At the rev-vdW-DF2 level, the band of the antisymmetric deformation of CH3 bonded to Si (2 modes per cell) at the reacting site after the step SiH3CH3(g) → SiH2CH3* + H* (at the two atoms of one dimer (bare Si and bare Si)) on bare Si(001)-2×1 (2.4 nm² per periodic cell) (remark: the product may have lower forms) shows an intensity-weighted centroid of the harmonic frequencies of 1399 1/cm.

According to r2SCAN+rVV10, the band of the Si-O stretch of OH bonded to Si (mixed with the bend of OH bonded to Si; one mode per cell) at the reacting site after the step O-HfCl3* + H2O → O-HfCl2(OH)* + HCl (earlier: HfCl4 binds at O-H and loses Cl as HCl) on low-cristobalite SiO2(101) (single-silanol coverage: 4.9 nm⁻²) (1.6 nm² per periodic cell) (remark: such values missed their lab check in r2SCAN+rVV10; the product may have lower forms) has an ω_harm of 926 1/cm.

According to PBEsol at r2SCAN's lattice, C_Si–Ge_Si in beta-Si3N4 (charge -2, C1 symmetry, local vibrational mode: the highest of 2 found about its light atoms, in a phonon gap) (remark: its lab check passed, but had no case like this; further local modes may be missing; may lie within the host's longitudinal optical band) has a harmonic vibrational wavenumber of 770 1/cm.

At the rev-vdW-DF2 level, the band of the O-H stretch of hydrogen-bonded OH bonded to two Hf (the higher in wavenumber of 2 such; one mode per cell) at the reacting site after the step O-H* + Hf(OMe)4 → O-Hf(OMe)3* + MeOH on hydroxylated monoclinic HfO2(-111) slab carrying 2.3 bridging and 2.3 terminal OH groups per square nanometer (1.3 nm² per periodic cell) (remark: such values missed their lab check in r2SCAN+rVV10; the product may have lower forms) shows an ω_harm of 3319 1/cm.

At the rev-vdW-DF2 level, the band of the bend of SiH bonded to three C (10 modes per cell) at the reacting site before the step Si-H* + MoO2Cl2 → Si-MoO2Cl* + HCl on 4H-SiC(0001), with one H on each top Si atom (1.0 nm² cell) shows an intensity-weighted centroid of the harmonic frequencies of 754 1/cm.